Computed values

PdNi2InSb (P3m1) | PET-OMat-S (machine-learned potential) | second-order elastic constant C44 44.43 GPa | isotropic Poisson ratio (VRH) 0.343 | isotropic aggregate V_P 4.392 km/s | isotropic aggregate V_S 2.149 km/s | elastic-constant Debye temperature T_D 280.2 K
KYNiCl6 (P312) | GGA-PBEsol | second-order elastic constant C44 7.49 GPa | largest local spin magnetic moment μ_spin 1.440 μB | isotropic Poisson ratio (VRH) 0.316 | isotropic aggregate V_P 3.319 km/s | isotropic aggregate V_S 1.721 km/s | elastic-constant Debye temperature T_D 189.4 K
Ti3TaCo4 (R-3m) | EAM (force field) | second-order elastic constant C44 30.13 GPa | isotropic Poisson ratio (VRH) 0.405 | isotropic aggregate V_P 4.648 km/s | isotropic aggregate V_S 1.856 km/s | elastic-constant Debye temperature T_D 258.9 K
VAlO3 (P63/mmc) | MACE-MPA-0 (machine-learned potential) | second-order elastic constant C44 108.1 GPa | isotropic Poisson ratio (VRH) 0.308 | isotropic aggregate V_P 8.339 km/s | isotropic aggregate V_S 4.388 km/s | elastic-constant Debye temperature T_D 677.6 K
ScSiSe3 (P-31m), using the ScSiTe3 cell parameters | PET-OMAD-S+D3(BJ) (machine-learned potential) | second-order elastic constant C44 3.12 GPa | isotropic Poisson ratio (VRH) 0.004
Hf5WZn2 (I4/mmm) | HISS (remark: doubtful: the cell is unstable against strain in DFT) | second-order elastic constant C44 118.8 GPa | isotropic Poisson ratio (VRH) 0.284 | isotropic aggregate V_P 4.180 km/s | isotropic aggregate V_S 2.296 km/s | elastic-constant Debye temperature T_D 283.4 K
V2Pd3 (I4/mmm) | MEAM (force field) | second-order elastic constant C44 102.8 GPa | isotropic Poisson ratio (VRH) 0.372 | isotropic aggregate V_P 5.518 km/s | isotropic aggregate V_S 2.492 km/s | elastic-constant Debye temperature T_D 343.5 K
Pd3AuSn2Sb6 (R-3) | MACE-MPA-0 (machine-learned potential) | second-order elastic constant C44 19.39 GPa | isotropic Poisson ratio (VRH) 0.383 | isotropic aggregate V_P 3.393 km/s | isotropic aggregate V_S 1.479 km/s | elastic-constant Debye temperature T_D 171.7 K
W6AgSe8 (R-3) | PET-OMat-S (machine-learned potential) | second-order elastic constant C44 33.90 GPa | isotropic Poisson ratio (VRH) 0.293 | isotropic aggregate V_P 3.175 km/s | isotropic aggregate V_S 1.718 km/s | elastic-constant Debye temperature T_D 206.5 K
ordered Cd2SnSe0.5Te2.5 (P3m1) | MACE-MPA-0 (machine-learned potential) | second-order elastic constant C44 18.08 GPa | isotropic Poisson ratio (VRH) 0.329 | isotropic aggregate V_P 3.163 km/s | isotropic aggregate V_S 1.598 km/s | elastic-constant Debye temperature T_D 173.1 K
ordered Hf0.5Ti0.5Br3 (Fm-3m) | GGA-PBEsol (remark: not the ground state) | second-order elastic constant C44 12.94 GPa | largest local spin magnetic moment μ_spin 1.202 μB | isotropic Poisson ratio (VRH) 0.263 | isotropic aggregate V_P 3.939 km/s | isotropic aggregate V_S 2.233 km/s | elastic-constant Debye temperature T_D 226.6 K
Ba3Mn2FeO9 (P3m1) | MACE-MPA-0 (machine-learned potential) (remark: doubtful) | second-order elastic constant C44 63.34 GPa | isotropic Poisson ratio (VRH) 0.245 | isotropic aggregate V_P 5.820 km/s | isotropic aggregate V_S 3.381 km/s | elastic-constant Debye temperature T_D 474.9 K